(001)Si/SiO$_2$ structure, Si atom (bonded to 3 O at 1.62 to 1.64 Å and 1 Si at 2.48 Å; 1.2 Å from the defect's centre; 2.9 Å into the amorphous SiO2 from the interface) at an O vacancy (charge 0; 3.9 Å into the amorphous SiO2 from the interface) in a stack by r2SCAN ΔSCF on HSE06 geometries (remark: atoms' shifts narrowly missed their lab check; one small model of the interface; the frozen core made Si's shifts 12% too large in test molecules; includes this model's interface dipole) => Si 2p XPS chemical shift from the mean binding energy inside the defect-free silicon 3.39 eV
amorphous indium zinc oxide with an atomic In:Zn ratio of 1:5, O atom (bonded to 4 Zn; 2.76 Å from the defect) at an O vacancy holding one H (charge +1; as H on metal; the missing O was bonded to 1 In and 4 Zn; nearest metals Zn at 1.8 Å, Zn at 2.2 Å, In at 2.2 Å, Zn at 2.6 Å and Zn at 2.7 Å) by DFT-r2SCAN (remark: such values missed their lab check; a learned potential made the glass) => ¹⁷O quadrupole coupling C_Q (eQV_zz/h) 1.99 MHz, quadrupolar asymmetry parameter η$_Q$ 0.88